DFT results

Formula	Symmetry	Method	Energy of formation [eV per atom]
orthorhombic RuSb2Te	No. 71	r2SCAN+rVV10	-0.25
tetragonal CoNiZn2	No. 139	r²SCAN	-0.11